Computed values

Mo3S7SeV (Cm) / r2SCAN meta-GGA (remark: doubtful) / density of states within about 0.4 eV of the Fermi energy 0.242 states/eV per atom
IrNi6PtSi8 (Pm), +2.4% isotropic strain within the (001) plane / r2SCAN meta-GGA / density of states within about 0.4 eV of the Fermi energy 0.262 states/eV per atom
Pb3S4Se4Zr (P3m1) / PBE+D3(BJ) / density of states within about 0.4 eV of the Fermi energy 0.412 states/eV per atom
NbPt3S6Se2 (P2/m) / GFN1-xTB (tight binding) / density of states within about 0.4 eV of the Fermi energy 0.638 states/eV per atom
C14 Mn2Zr, +1.5% [11-20] uniaxial strain / r2SCAN meta-GGA (remark: doubtful) / density of states within about 0.4 eV of the Fermi energy 0.860 states/eV per atom / spin polarisation in the vicinity of the Fermi level -1.07 % / max. atomic spin moment ms 2.253 μ_B
iron (I4/mmm), +1% isotropic strain within the (001) plane / SCAN / density of states within about 0.4 eV of the Fermi energy 1.153 states/eV per atom / max. atomic spin moment ms 2.299 μ_B; vs experiment: unstrained Fe (fcc, Fm-3m): ordered moment 0.7 μB (for Fe, metastable fcc phase)
TiSn3Se8 (R-3m), on the lattice of TiSn3S8 / WC / density of states within about 0.4 eV of the Fermi energy 0.371 states/eV per atom
Cu3O4 (Fd-3m) / DFT (PBEsol) / density of states within about 0.4 eV of the Fermi energy 0.850 states/eV per atom / spin polarisation in the vicinity of the Fermi level 19.67 % / max. atomic spin moment ms 0.504 μ_B
ordered Ir3Li3ZnSn0.5Ge0.5 (Fmm2) / DFT-LDA / density of states within about 0.4 eV of the Fermi energy 0.422 states/eV per atom
NbO12Ti5 (C2/m), ε_biax = -2.4% in the (001) plane, all other strains zero / GFN1-xTB (tight binding) (remark: doubtful: the average over energy may be far from the value at the Fermi level itself, and can even change the other way) / density of states within about 0.4 eV of the Fermi energy 0.300 states/eV per atom
Ir2O8RuTi (Cmm2), -0.8% [010] uniaxial strain / DFT (PBE) / density of states within about 0.4 eV of the Fermi energy 0.495 states/eV per atom / total energy per atom referenced to zero strain 0.893 meV/atom / σ (uniaxial, tension positive) -3.054 GPa
iron(II) selenate (Cmcm) / BLYP (remark: not the ground state) / density of states within about 0.4 eV of the Fermi energy 0.405 states/eV per atom / spin polarisation in the vicinity of the Fermi level -80.12 % / max. atomic spin moment ms 1.618 μ_B
Zr2WMoS8 (P3m1) / r2SCAN+rVV10 (remark: doubtful) / density of states within about 0.4 eV of the Fermi energy 0.131 states/eV per atom
B2 HgMn, -1% [001] uniaxial strain / DFT (PBEsol) / density of states within about 0.4 eV of the Fermi energy 0.586 states/eV per atom / max. atomic spin moment ms 3.550 μ_B / total energy per atom referenced to zero strain -0.096 meV/atom / σ (uniaxial, tension positive) 0.023 GPa; vs experiment: unstrained HgMn (Pm-3m): ordered moment 3.9 μB (for Mn, neutron diffraction)
Mo2ReS8W (P3m1), ε_biax = +2% in the (0001) plane, all other strains zero / PBE+D3(BJ) (remark: doubtful: the average over energy may be far from the value at the Fermi level itself, and can even change the other way) / density of states within about 0.4 eV of the Fermi energy 0.260 states/eV per atom
NbRu2Si2Zr (Pm) / WC / density of states within about 0.4 eV of the Fermi energy 0.627 states/eV per atom
O8TiVW2 (Pmmm), -1.5% isotropic strain within the (001) plane / DFT (PBE) (remark: doubtful) / density of states within about 0.4 eV of the Fermi energy 0.577 states/eV per atom / total energy per atom referenced to zero strain 10.25 meV/atom / average in-plane normal stress (+ tensile, − compressive) -10.17 GPa
Ag2Au3Ni4Sn3 (P-3m1), in the unit cell of Pd4Au3Ag2Sn3 / DFT (PBEsol) / density of states within about 0.4 eV of the Fermi energy 0.579 states/eV per atom
Ag3AsBi2Se6 (P-3m1), in the unit cell of Ag3Bi2SbSe6 / r2SCAN meta-GGA (remark: doubtful) / density of states within about 0.4 eV of the Fermi energy 0.062 states/eV per atom
CPb3 (Pm), -3.6% [100] uniaxial strain, lateral dimensions fixed / DFT (PBEsol) / density of states within about 0.4 eV of the Fermi energy 0.373 states/eV per atom / total energy per atom referenced to zero strain 4.026 meV/atom / σ (uniaxial, tension positive) -1.254 GPa
HfWTi2O8 (Pmm2) / LDA+U / density of states within about 0.4 eV of the Fermi energy 0.133 states/eV per atom
Ga6MgMn6 (P6/mmm) / DFT (PBE) / density of states within about 0.4 eV of the Fermi energy 1.029 states/eV per atom / spin polarisation in the vicinity of the Fermi level 32.13 % / max. atomic spin moment ms 1.295 μ_B
Ge3Nb5 (I4/mcm), +1% isotropic strain within the (001) plane / r2SCAN meta-GGA / density of states within about 0.4 eV of the Fermi energy 0.407 states/eV per atom / total energy per atom referenced to zero strain 3.702 meV/atom / average in-plane normal stress (+ tensile, − compressive) 3.608 GPa
NbSe5Te3W3 (Cm), +2% isotropic strain within the (100) plane / PBE+D3(BJ) (remark: doubtful) / density of states within about 0.4 eV of the Fermi energy 0.286 states/eV per atom
C5Ti6 (C2/m) / r2SCAN meta-GGA / density of states within about 0.4 eV of the Fermi energy 0.281 states/eV per atom
Pt10AuAlP2 (Pmmm), +2.25% biaxial strain in the (001) plane, other dimensions held / DFT (PBE) (remark: doubtful) / density of states within about 0.4 eV of the Fermi energy 0.474 states/eV per atom
C4Ta3W (P2/m) / r2SCAN meta-GGA / density of states within about 0.4 eV of the Fermi energy 0.314 states/eV per atom
C2ScTa (P4/mmm) / DFT (PBEsol) / density of states within about 0.4 eV of the Fermi energy 0.186 states/eV per atom / relative energy E_rel (reference: R-3m ordering) 44.11 meV/atom
NbS8Ta2V (Pmmm), -2% isotropic strain within the (001) plane / RPBE / density of states within about 0.4 eV of the Fermi energy 0.522 states/eV per atom / spin polarisation in the vicinity of the Fermi level 16.52 % / max. atomic spin moment ms 1.060 μ_B
NbTi3O8 (C222), -1% biaxial strain in the (001) plane / DFT (PBE) (remark: doubtful) / density of states within about 0.4 eV of the Fermi energy 0.343 states/eV per atom / spin polarisation in the vicinity of the Fermi level 18.46 %
CHfNTa (P3m1), P3m1 chemical order, 62% hetero-pairs / DFT (PBE) / density of states within about 0.4 eV of the Fermi energy 0.572 states/eV per atom
LuFeO3 (P63cm), -1.6% uniaxial strain along [0001] / DFT (PBE) (remark: doubtful) / density of states within about 0.4 eV of the Fermi energy 0.522 states/eV per atom / spin polarisation in the vicinity of the Fermi level -12.01 %